crystal & symmetry & theory & result & measured \\
\hline
CuGaSnS$_{4}$ & I$\bar{4}$, No. 82 & r2SCAN & volume 22.0 Å³/atom & - \\
NaFeO$_{3}$ & Pm$\bar{3}$m, No. 221 & r2SCAN & magnetic moment 0.83 μB/atom & - \\
La$_{2}$I$_{3}$ & R$\bar{3}$m, No. 166 & PBE & largest atomic moment 0.16 μB; magnetisation 0.05 T; size of the spin polarisation at Fermi level 7 %; lead of parallel spins over the best other order 11 meV per magnetic atom & - \\
LaIrSi & P6$_{3}$/mmc, No. 194 & PBE & density 9.06 g/cm³; energy above competing phases 61 meV/atom; cohesive energy 6.30 eV/atom; states at Fermi level 0.79 per eV per atom & - \\
ZrNbSe4 & P2/m & r²SCAN+rVV10 & magnetic moment 0.00 μB/atom & - \\
TlAgCuF$_{5}$ & C2/c, No. 15 & r2SCAN & largest atomic moment 0.78 μB; magnetisation 0.00 T & - \\
Li$_{7}$Ni$_{2}$Rh$_{5}$B$_{4}$ & Amm2, No. 38 & r2SCAN & magnetic moment 0.00 μB/atom & - \\
CrO & P4/mbm, No. 127 & r²SCAN+U & density 5.08 g/cm³; energy above competing phases 156 meV/atom & - \\
Cs$_{2}$Pd & Pnma, No. 62 & PBE & density 4.44 g/cm³; energy above competing phases 60 meV/atom; cohesive energy 1.65 eV/atom & - \\
CsTl2MnS4 & Amm2 & PBE & calculated band gap 0.00 eV & - \\
Li$_{2}$YGa & Fm$\bar{3}$m, No. 225 & PBE & volume 18.0 Å³/atom & - \\
CsTi$_{2}$Se$_{2}$ & I4/mmm, No. 139 & r2SCAN & formation energy -1.13 eV/atom & - \\
ScPt2Sn & P63/mmc & r2SCAN & formation energy -1.01 eV/atom & - \\
Au$_{4}$In & I4/m, No. 87 & PBE & volume 18.7 Å³/atom & - \\
CoIr$_{3}$Be$_{3}$ & R$\bar{3}$, No. 148 & r2SCAN & formation energy -0.43 eV/atom & - \\
CuFe$_{2}$O$_{4}$ & P4$_{1}$22, No. 91 & r2SCAN & magnetic moment 0.14 μB/atom & CuFe2O4 (inverse spinel, Fd-3m): saturation moment per atom 0.186 μB \\